Calculated properties

A zirconium–nitrogen defect pair (Zr_Al–N_i) in Al1 N1 (charge -1, spin 1/2, about C1 symmetry, nucleus: N with 4 Al at 1.82 to 1.96 Å, 4.5 Å from the atom with the most spin) was studied in DD-PBE0 on HSE06 geometries (remark: this charge is never the stable one), where its ¹⁴N Fermi contact hyperfine constant equals 15.4 MHz, its dipolar hyperfine coupling T of ¹⁴N (A∥ = A_iso + 2T) equals 3.06 MHz, its quadrupolar coupling constant C_Q for nitrogen-14 equals -0.83 MHz and its Voronoi spin population of the atom equals 0.059 electrons. Cd on Ga's site next to Zn on Ga's site in wurtzite GaN [P63mc] (charge 0, spin 1, about C1 symmetry, nucleus: N with 3 Ga at 1.94 to 1.95 Å and 1 Cd at 2.23 Å, 3.57 Å from the atom with the most spin) was studied in HSE, where its ¹⁴N Fermi contact hyperfine constant equals 8.81 MHz, its dipolar hyperfine coupling T of ¹⁴N (A∥ = A_iso + 2T) equals 11.8 MHz, its quadrupolar coupling constant C_Q for nitrogen-14 equals 3.28 MHz, its quadrupolar asymmetry parameter η_Q equals 0.03, its Voronoi spin population of the atom equals 0.497 electrons and its local s-channel spin population (PAW-sphere projection) equals 0.013 electrons. Within r²SCAN on HSE06 geometries, Si on B's site next to a vacancy of N in h-BN [P63/mmc] (at the measured lattice, charge +1, spin 1/2, about C2 symmetry, nucleus: N with 3 B at 1.41 to 1.45 Å, 1.41 Å from the atom with the most spin, mean of 2 alike) (remark: in a test radical the isotropic part was over 25% off the all-electron value) is found to have a ¹⁴N Fermi contact hyperfine constant of 14.5 MHz and a dipolar hyperfine coupling T of ¹⁴N (A∥ = A_iso + 2T) of 2.56 MHz.